G0W0@r2SCAN gives 1T-TiS2 in P-3m1 a calculated ΔE_g (direct minus fundamental, SOC-corrected G0W0) of 0.52 eV.
r2SCAN gives Cu8Hg4PdGe3Te8S8 in Imm2 an enthalpy of formation of -0.20 eV per atom.
r2SCAN gives Sr11ZnV24O72 in Pm a ρ_calc of 4.23 g/cm³, an energy above the lowest-energy combination of other phases of 11 meV atom⁻¹ and an E_coh of 5.90 eV per atom.
r2SCAN+rVV10 predicts that BeSnSb2 in I-42d has a K_0 of 54 GPa.